First-principles data

the W/o-Hf0.5Zr0.5O2/W stack in short circuit ((001)-oriented Pca2_1 film, (110)-oriented metal) (8 cation planes thick, ordered alloy, bcc W strained to fit the film, abrupt single-domain model, polarization counted from cubic fluorite, with Zr in place of all the outermost cations at its top interface, polarized toward the top interface) was studied in TASK on r2SCAN+rVV10 geometries (remark: not checked against measurements), where its out-of-plane electric field E_film (negative if opposed to the polarization P) equals 3.3 MV/cm. Within r2SCAN+rVV10, Sb_2 cluster on monolayer MoTe2 (before reaction with the surface) (remark: this method missed its lab check) is found to have a relative energy of the upright or heaped isomer with respect to the flat-lying isomer of 0.08 eV. (Sr, Hf)-codoped w-AlN with Sr on 12.5% and Hf on 12.5% of cation sites (zero stress, one Al36Sr6Hf6N48 special quasirandom structure (SQS)) was studied in r²SCAN (remark: the same calculation in r2SCAN+rVV10 missed its lab check), where its high-frequency dielectric constant perpendicular to the c axis equals 4.90 and its optical dielectric constant along the c-axis equals 5.06. Within r²SCAN, an In atom (bonded to 6 O at 2.11 to 2.35 Å) in amorphous In-Ga oxide (In:Ga = 1:2) (defect-free, quenched sample 7) (remark: such values missed their lab check, which had only other elements; a learned potential made the glass) is found to have a C_Q(¹¹⁵In) of 165 MHz and an electric field gradient asymmetry parameter of 0.66. Within r²SCAN, zinc monoxide (ZnO) (space group P6_3mc) (wurtzite, uniaxial tension along [10-11], all other stress components relaxed) is found to have a true stress in tension at 1% strain of 1.12 GPa, a true stress in tension at 2.5% strain of 2.83 GPa, a true stress in tension at 5% strain of 5.81 GPa, a true stress in tension at 7.5% strain of 9.05 GPa, a true stress in tension at 10% strain of 12.4 GPa and a true stress in tension at 12.5% strain of 15.7 GPa. a V_O–2H complex near the a-Al2O3/β-Ga2O3(-201) interface (in the amorphous Al2O3, 0.7 Å away from interface 2) was studied in r²SCAN (remark: one site in one model; a lower structure may be missing; the passivant doesn't stay bonded at the defect; its depth differs with its charge; not checked against measurements), where its binding energy (positive if bound) relative to 2 separate atoms of interstitial H 4.3 Å into the β-Ga2O3 (Fermi level at the VBM of β-Ga2O3) equals 0.05 eV and its binding energy (positive if bound) relative to 2 separate atoms of interstitial H 4.3 Å into the β-Ga2O3 (Fermi level at mid-gap of β-Ga2O3) equals 0.05 eV. Within HISS, a Si dangling bond (back-bonded to two Ge and one O) near the HfO2/SiO2/Si0.75Ge0.25(001) interface with Si0.75Ge0.25 strained to Si (0.4 Å into the Si0.75Ge0.25 from interface 4, the lower (001) face of Si0.75Ge0.25 against SiO2, total charge 0, reaction: Si• + HF → Si-F + H) (remark: one path at one site in one model; the molecule starts bonded to another atom; the released atom ends up bonded, not free; an end point may not be fully relaxed; the path dips below its start; not checked against measurements) is found to have an energy of reaction (final minus initial state) of -1.25 eV. the third transition state in the aqueous cleavage of the Ge-N bond of GeF3-NH2 (a cluster model of the oxidised surface of a nitride of Ge) by HF with H3O⁺ (3 further explicit waters, etchant at 1 mol/L, its parts already together, associative path; at this point: Ge-O forms and H transfer) was studied in B3LYP-D4/C-PCM, where its germanium–nitrogen separation along the bond to the leaving group equals 1.974 angstrom, its magnitude of the unstable-mode frequency equals 33 1/cm, its forming Ge–O bond distance equals 3.192 angstrom and its ∠(incoming group···central atom–leaving group) equals 87 degrees. Within r2SCAN+rVV10, the reaction O-H* + Mg(EtCp)2 → O-Mg(EtCp)* + EtCpH (first ligand exchange) on α-cristobalite SiO2(101) with 4.9 single silanols per nm² (1.63 nm² cell) is found to have a vibrational zero-point contribution to the energy barrier from the adsorbed state of -0.11 eV, a zero-point energy correction to the transition-state energy relative to the separated reactants of -0.02 eV and a vibrational zero-point energy of the separated products relative to the separated reactants of -0.02 eV. Within B3LYP-D4/C-PCM, the Hf–N bond-breaking step in wet etching of surface-oxidized hafnium nitride by aqueous H2O2 (HfF3-NH2 cluster, no O–O scission) (3 additional explicit waters, etchant concentration 1 mol/L, via initial coordination of the entering group to the metal) (remark: this method missed its lab check; the metal has fewer neighbors than in many solids, so may react far more easily than its film; the metal may hold too few waters; ωB97M-V's barriers on metals are below measured ones) is found to have a Gibbs free energy rise ΔG (25 °C, between the two barrier-defining points of ωB97M-V) of 56.9 kJ/mol. Within ωB97X-D3(BJ), the precursor complex in the gas-phase ligand metathesis of GaH2(C2H5) with BH3 giving GaH3 and BH2CH2CH3 (spin singlet) is found to have an entropy with respect to the infinitely separated reactants (298 K, 1 bar) of -152.5 J/(mol K), an internuclear distance R(Ga–B) of the additional bond between the two reactant fragments of 2.20 angstrom, a Mayer bond order of the additional Ga–B bond between the two reactants of 0.34, an internuclear distance R(H–B) of the additional bond between the two reactant fragments of 1.29 angstrom, a Mayer bond order of the additional H–B bond between the two reactants of 0.53 and a total Hirshfeld charge of the reactant 1 fragment of 0.23 e. gaseous Zr(NHtBu)(OMe)3 (name: (tert-butylamido)trimethoxozirconium) was studied in r2SCAN-D4//ωB97X-D3(BJ) (remark: not checked against measurements; the ion is at best metastable), where its adiabatic electron affinity (EA_a) equals -0.30 eV and its anion VDE equals 0.60 eV. Zn on Ga's site next to a vacancy of As in zinc-blende GaAs (space group F-43m) (net spin 1 μB at charge +1 and 0 μB at charge 0, in a metastable form at charge 0) was studied in r²SCAN (remark: one charge is never the lowest (negative U); one charge would lose its carrier to a band; such energies were too low in their lab check), where its vertical luminescence energy for conduction-band electron capture, initial defect charge +1 equals 0.40 eV and its vertical photoionization energy for hole emission from charge state +1 equals 0.56 eV. Within optB88-vdW//rev-vdW-DF2, the surface reaction HCOOH_ads → HCOO_ads + H_ads on Ir(211) with 12.8 × 10¹⁴ cm⁻² of preadsorbed F (slab cell with a surface area of 1.09 nm²) (remark: the same calculation in rev-vdW-DF2 missed its lab check on clean surfaces' barriers; the barrier may be too high, as the path starts above the reactants' lowest state; the layer rearranges into a higher form than its reference, and a lower one may exist) is found to have an Ea from the adsorbed reactant of 2.02 eV, a reverse barrier referenced to the products adsorbed separately of 1.20 eV, a transition-state energy relative to the gas-phase reactant of 0.83 eV and a transition-state destabilisation relative to the clean surface, both energies referenced to the gas (positive = less stable) of 1.72 eV. Within HSE, P_In near the pseudomorphic In0.5Ga0.5As/InP(001) heterointerface (1.0 Å from interface 1 on the InP side, at a site with 2 As and 2 P nearest neighbours) (remark: one site in one model; this method missed its lab check) is found to have a P-31 Fermi contact hyperfine constant A_iso of the most spin-polarized atom, charge state -1 of 908.1 MHz. The etch step (*N)2(*NH)Ti(NH2) + HF(g) + H2O(g) → (*N)2(*NH)TiF + H2O(g) + NH3(g) (HF replacing NH2, with H2O as the proton's relay; Ti in place of the reacting Si atom) on β-Si3N4(0001) with NH2 and NH coverages of 6.0 and 6.0 nm⁻² (A_cell = 1.50 nm²) was studied in transition-state theory on r2SCAN+rVV10 (remark: this method missed its lab check on barriers; a higher saddle may lie on the way; a proton is already shared or passed in the adsorbed state), where its log10 of the elementary-step rate constant in s⁻¹ from the adsorbed state at T = 25 °C equals 5.8, its log10 of the elementary-step rate constant in s⁻¹ from the adsorbed state at T = 250 °C equals 8.7 and its log10 of the elementary-step rate constant in s⁻¹ from the adsorbed state at T = 600 °C equals 10.3. Within a collision-limit estimate on PBE0-D3(BJ), the gas-phase reaction InH2(SiH3) → InH(SiH3) + H (remark: not checked against measurements) is found to have a log10(k∞,max/s⁻¹) at 200 °C of -14.5, a log10(k∞,max/s⁻¹) at 300 °C of -9.1 and a log10(k∞,max/s⁻¹) at 400 °C of -5.3. The reaction Si-O + H2 → Si-H + H-O of one molecule with one Si-O bond in amorphous Al2SiO5 network (representative Si–O bond of 1.62 Å, attacked Si 5-coordinated by O, leaving O bonded to 1 Si and 2 Al at 93° and 132° to the bond, reactant complex with the molecule alongside) was studied in r2SCAN+rVV10 (remark: a learned potential made the glass), where its Bader charge on Si at the site of attack equals 3.24 e, its QTAIM charge of the leaving O atom equals -1.65 e, its Bader charge on the attacking H atom of the molecule equals -0.02 e and its Bader charge q(H) of the transferred atom equals 0.02 e. Within HISS, substitutional F on the O site in amorphous Ga-Zn-O (Ga:Zn = 5:1) (O site, originally CN = 4 with r(Ga–O) = 1.90, 1.92 Å and r(Zn–O) = 2.01, 2.12 Å) (remark: a learned potential made the glass; not checked against measurements; one site in one model; one of its charges may have a lower form; includes a lasting rearrangement of the glass) is found to have an Ec − ε(+1/-1) of -0.11 eV. Within rev-vdW-DF2, a 4-atom Pd cluster on hydroxylated monoclinic HfO2(-111), with 2.3 terminal OH and 2.3 bridging OH per nm² (lowest-energy isomer identified, without surface reaction) (remark: the same calculation in r2SCAN+rVV10 missed its lab check; may include a change of the surface itself) is found to have a per-atom dissociation energy of the supported cluster into isolated adatoms of 0.10 eV, an energy to remove one atom from the cluster as an isolated adatom of 0.92 eV, an excess energy per atom relative to the bulk metal of 1.55 eV, an E_bind per atom, free-atom reference (positive = stable) of 2.47 eV and a reaction energy for dissociation into adsorbed fragments of 2 and 2 atoms of 1.10 eV. Within LAK on r2SCAN geometries, an In atom (with a share of the trapped electrons; neighbours O at 2.11, 2.16, 2.36, 2.38 and 2.50 Å; nearest metal In at 2.90 Å; 2.1 Å from the defect) at an O vacancy (charge 0; the missing O was bonded to 3 In; nearest metals In at 1.7 Å, In at 2.1 Å, In at 2.5 Å, In at 3.1 Å and In at 3.1 Å) in amorphous InGaZnO_x (In/Ga/Zn molar ratio 4/1/1) (remark: such values missed their lab check, which had only other elements; a learned potential made the glass; it may ionize in a larger cell) is found to have a C_Q(¹¹⁵In) of 233 MHz and an electric field gradient asymmetry parameter of 0.70. Within DD-RSH-CAM, rhodium at the magnesium position in tetragonal magnesium difluoride (remark: a further charge may be stable; the carriers may be the host's own; a charge may not be stable) is found to have a maximum stable charge state of 2 e. Mn on Hf's site in HfSiO4 (space group I41/amd) (net spin 5 μB at charge +2 and 4 μB at charge +1) was studied in HSE (remark: the spin is unsure), where its mass-weighted atomic displacement between the relaxed +2 and +1 charge states equals 5.00 amu^½ Å and its largest atomic displacement between the +2 and +1 charge states equals 0.77 angstrom. Aluminum at the magnesium position paired with gallium at the magnesium position in magnesium monoxide (MgO) (space group Fm-3m) (charge 0, atom: Al with 6 O at 1.93 to 2.00 Å, part of the defect) was studied in HSE06 ΔSCF on r2SCAN geometries (remark: such values missed their lab check, which had only other elements), where its Al 2p core-level binding energy shift relative to substitutional Al on the Mg site in charge state +1 equals -0.47 eV.